When Zr4RuRh in P4/mmm is calculated with vdW-DF3-opt2, the cell volume per atom is 18.8 A^3/atom.

We ran DFT (PBEsol) on Bi2ZrO5 in Cmc21 and found that its cell volume per atom is 16.2 A^3/atom.

We ran DFT (r2SCAN) on Be2Zn3CdSe2Te4 in C2 (uniaxial [100] strain of +2%) and found that its cell volume per atom is 25.7 A^3/atom.

When Y3O in P6322 is calculated with SevenNet-0 (machine-learned potential), the cell volume per atom is 23.0 A^3/atom.